First-principles data

When a surface As atom (bonded to 3 Ga, and to Zr of the adsorbate; 0.2 Å below the adsorbate-free surface's top heavy atom; one of 2 alike) beside intact adsorbed ZrCl4 on bare GaAs(110) (coverage 0.74 per nm²) is calculated with r2SCAN ΔSCF on r2SCAN+rVV10 geometries (remark: its lab check passed, but had no case like this; its calibration, in a metal, may not carry over), the As 3d5/2 BE (vs. E_vac of the adsorbate-free surface, one-point calibration to experiment) is 45.58 eV.